Within DFT-HSE06, rhombohedral Cs$_2$SrBe$_2$F$_8$ in R-3m, #166 is found to have a volume per atom of 16.5 Å³ per atom.